Calculated properties

tetragonal TiNb2Se (space group P4/nmm), spin-orbit: if heavy by r²SCAN -> logarithmic average phonon frequency ω_log in r2SCAN, including any spin-orbit correction 17.0 meV, clean-limit London penetration depth (r2SCAN, with any spin-orbit correction) 52 nm, ξ_0 (clean limit, r2SCAN + any SOC correction) 121 nm, r2SCAN Fermi-surface spread of the superconducting gap Δ_k, including any spin-orbit correction 64 %, electron–phonon coupling constant times mean square phonon energy (r2SCAN, including any spin–orbit correction) 246 meV²
orthorhombic GaO (space group Amm2) by r²SCAN -> shear modulus of elasticity 33 GPa, Young's modulus of elasticity 86.5 GPa